First-principles data

With RPBE, we obtain for PbVN2 [R-3m] (at 8 GPa) (remark: doubtful) a density of states within about 0.2 eV of the Fermi level of 0.358 states/eV per atom.
With rVV10, we obtain for AsBaPPd2 [P4mm] a density of states within about 0.2 eV of the Fermi level of 0.362 states/eV per atom.
With rev-vdW-DF2, we obtain for N2NbV [Pmma] ((010) in-plane biaxial strain of +1.5%) a density of states within about 0.2 eV of the Fermi level of 0.304 states/eV per atom.
With DFT-PBEsol, we obtain for AuNi5Sn2 [Amm2] (at 5 GPa) a density of states within about 0.2 eV of the Fermi level of 0.567 states/eV per atom.